Calculated properties

InAgZr in P-6m2
functional: r²SCAN
L* (CIELAB colour): 76
CIE 1976 a* coordinate: 2
color parameter b*: 6
chroma (C*ab): 7

PtPdRhHf in Pmmm
functional: r²SCAN
L* (CIELAB colour): 78
CIE 1976 a* coordinate: 1
color parameter b*: -5
chroma (C*ab): 5

AuTi3N in Cmcm
functional: r²SCAN
L* (CIELAB colour): 79
CIE 1976 a* coordinate: 1
color parameter b*: 5
chroma (C*ab): 5

Ag2RuLa3 in P2/m
functional: r²SCAN
L* (CIELAB colour): 80
CIE 1976 a* coordinate: -2
color parameter b*: 3
chroma (C*ab): 4

Ni6Mg2N in Fm-3m
functional: r²SCAN
L* (CIELAB colour): 71
CIE 1976 a* coordinate: 7
color parameter b*: -3
chroma (C*ab): 7

La2NiRh in P21/m
functional: r²SCAN
L* (CIELAB colour): 81
CIE 1976 a* coordinate: 1
color parameter b*: 4
chroma (C*ab): 4

GaTa4GeC2 in P-6m2
functional: r²SCAN
L* (CIELAB colour): 75
CIE 1976 a* coordinate: 2
color parameter b*: 4
chroma (C*ab): 4

Nb6ZnTe8 in P-3
functional: r²SCAN
L* (CIELAB colour): 72
CIE 1976 a* coordinate: 4
color parameter b*: 2
chroma (C*ab): 4

ZnAg2La6 in P-3m1
functional: r²SCAN
L* (CIELAB colour): 85
CIE 1976 a* coordinate: -3
color parameter b*: 6
chroma (C*ab): 6

half-Heusler SnPtU
functional: r²SCAN
L* (CIELAB colour): 72
CIE 1976 a* coordinate: 4
color parameter b*: 8
chroma (C*ab): 9

Co5Zr4Y in P4/mmm
functional: r²SCAN
L* (CIELAB colour): 74
CIE 1976 a* coordinate: -1
color parameter b*: -3
chroma (C*ab): 3

Pd2MgSr2 in Fdd2
functional: r²SCAN
L* (CIELAB colour): 81
CIE 1976 a* coordinate: 0.00
color parameter b*: 20
chroma (C*ab): 20

InAu4Ba in C2/m
functional: r²SCAN
L* (CIELAB colour): 83
CIE 1976 a* coordinate: 1
color parameter b*: 6
chroma (C*ab): 6

Sr3Ag4Au4 in Immm
functional: r²SCAN
L* (CIELAB colour): 79
CIE 1976 a* coordinate: 0.00
color parameter b*: 7
chroma (C*ab): 7

W2Ti4Si3C3 in C2/c
functional: r²SCAN
L* (CIELAB colour): 74
CIE 1976 a* coordinate: 2
color parameter b*: 4
chroma (C*ab): 4

L10 PtCr
functional: r²SCAN
L* (CIELAB colour): 80
CIE 1976 a* coordinate: -4
color parameter b*: -9
chroma (C*ab): 10